Simulation summary

[PBEsol on HSE06 bands + spin-orbit coupling] RbSbTe₂ (R3̄m, No. 166): electron mobility at 300 K (mean over directions) = 201.3 cm²/(V s), electron mobility at 300 K (in the basal plane) = 275.8 cm²/(V s), electron mobility at 300 K (along c) = 52.51 cm²/(V s)
[DFT (r2SCAN)] SnGe₆Si (R3m, No. 160) (remark: without LO-TO splitting): highest zone-center phonon frequency = 386 cm-1
[DFT (PBEsol)] PtZn2Cu4 (I4/mmm) (remark: without LO-TO splitting): highest zone-center phonon frequency = 275 cm-1
[DFT (PBEsol)] ZrTaNb (I4mm): bulk modulus = 141 GPa
[N12] SnCdPAs (I2₁2₁2₁, No. 24), (100) in-plane biaxial strain of -1%: lowest optical phonon at the zone centre (negative if imaginary) = 51.42 cm⁻¹
[DFT (r2SCAN)] Pb₂Au₂LiNaTe₄ (P2, No. 3), ε_[100] = -2%, uniaxial: energy relative to the unstrained cell = 1.167 meV/atom, uniaxial stress, positive in tension = -0.567 GPa
[SOGGA] Nb₃P₂ (P4/mbm, No. 127): formation energy = -0.91 eV/atom
[hybrid DFT (HSE06)] Sc₃SeO₂ (Immm, No. 71): lowest optical phonon at the zone centre (negative if imaginary) = -150.2 cm⁻¹